NiO3Sn (#148), -0.75% uniaxial strain along [11-20] by PET-OMat-S (machine-learned potential) (remark: without LO-TO splitting) -> highest-frequency Γ mode without LO–TO splitting 597 cm-1
BiIS (#11), on the lattice of BiSBr by HSE06+D3 -> average nearest-neighbor distance 2.802 Å, average nearest-neighbor distance at the 3-coordinate I site 3.211 Å
Ir5Pt3 (#123), at 7.5 GPa by PBEsol -> volume 14.1 Å³ per atom
Ta2NbSi6 (C222) by PBEsol -> room-temperature resistivity 32.1 micro-ohm cm
C2GeV4Zn (#187) by HSE06 (remark: doubtful: it includes the strain energy of another functional's geometry) -> E_f -0.52 eV atom⁻¹
Na2ZnGeTe4 (I-4) by PBEsol -> single-crystal elastic constant C44 9.95 GPa
Ba2C4CaMgO12 (#6) by PBEsol (remark: without LO-TO splitting) -> highest-frequency Γ mode without LO–TO splitting 1520 cm-1
Hf2Se4Te2Zr (#156), at 1 GPa by mBEEF -> DOS near E_F (about ±0.2 eV) 0.161 states/eV per atom